1. Zr₂LiN₃ [R3̄m]: DFT-r2SCAN volume 12 Å³/atom
2. NiSc₂As [P2₁/m]: DFT-r2SCAN volume 18 Å³/atom
3. ordered Hg₀.₅Zn₀.₅Te [I4̄2d]: DFT-r2SCAN net magnetic moment 0.0 μB/atom
4. ScRh3B [Pm-3m], (111) surface: DFT-r2SCAN surface energy 2.3 J/m2
5. LiZrPdGa [F-43m]: DFT-HSE06 calculated band gap 1.1 eV
6. cubic SrHfO3 [Pm-3m], start: r²SCAN: GW (G₀W₀@r²SCAN) calculated band gap 6.0 eV; vs experiment: band gap 6.1 eV (cubic perovskite)
7. sodium oxide [Fm3̄m]: DD-RSH-CAM calculated band gap 5.8 eV
8. RbRh2VSe6 [C2/m]: r²SCAN+rVV10 (remark: the magnetic order is undecided) largest atomic moment 1.69 μB, magnetisation 0.07 T, size of the spin polarisation at Fermi level 52 %, lead of parallel spins over the best other order 1 meV per magnetic atom